Simulation summary

At the r²SCAN shifted to the HSE06 gap level, PbReO4Cl (Pmn21) shows a refractive index along the a axis at 589 nm of 2.21, a RI at 589 nm (along b) of 2.21 and a refractive index for 589 nm light polarised parallel to the c-axis of 2.16.

According to r²SCAN shifted to the HSE06 gap, AcInPuO6 (P-31c) has a refractive index perpendicular to the c axis at 589 nm of 2.17 and a refractive index for 589 nm light polarised parallel to the c-axis of 2.02.